formula  symmetry  system  functional  result  experiment
Ti$_{3}$Ir$_{3}$GeSi$_{2}$  P3, trigonal  neutral Si monovacancy (next to 6 Ir and 3 Ti), supercell of 27 atoms  vdW-DF-C09  density of states within about 0.4 eV of the Fermi level 0.573 states/eV per atom  -
TaInS2  P-6m2  (11-20) surface, 5.0 Å film  PBE  work function 4.03 eV  -
Fe3Ni2  R-3m  (0001) surface, 8.1 Å film  WC  surface energy 2.90 J/m2  -
RhCo  R-3m  (10-10) surface, 4.6 Å film  PBE  density of states within about 0.2 eV of the Fermi level 1.502 states/eV per atom; spin polarisation near the Fermi level -27.61 %; largest spin moment on one atom 2.033 μB  -
SnCd$_{2}$Te$_{3}$  I4/mmm, tetragonal  (100) surface plane, film thickness 4.4 Å  LDA  ionization energy 5.27 eV  -
SnPbGe2  R3m  (11-20) surface, 4.5 Å film  PBE+D3(BJ)  calculated band gap 0.27 eV  -
Co$_{6}$NiRuSi$_{16}$  Fm-3m, cubic  -  GFN1-xTB (tight binding)  volume 14.2 Å³/atom  -
LiCuO2  C2/m  (100) surface, 5.0 Å film  SevenNet-0 (machine-learned potential)  surface energy 0.19 J/m2  -
nickel monoaluminide  R-3m, rhombohedral  neutral H in an interstitial position, +1.6% biaxial strain in the (0001) plane (cubic {111}), 32-atom supercell, Al-rich conditions  PBE  formation energy 0.29 eV  -
cubic potassium antimonide  -  -  PBEsol  formation energy -0.39 eV/atom  K3Sb (Na3Bi type, P63/mmc): formation enthalpy -45 kcal/mol (298 K)
CsKH$_{2}$F$_{4}$  I422, tetragonal  -  RPBE  mean electron effective mass 0.57 m_e  -
chromium thiophosphate  C2/m, monoclinic  two-dimensional structure, number of layers: 1  r2SCAN  largest spin moment on one atom 2.972 μB  -